Simulation summary

1. HfCp(NMe2)3 adsorbed on amorphous InGaZnO4 with 6.9 OH per nm², undissociated, 0.86 molecules/nm²: RPBE-D3//r2SCAN+rVV10 (remark: not checked against measurements; one small patch, and a learned potential made the glass; the surface is metastable, as it has a lower form) E_ads (negative for stable adsorption) -2.22 eV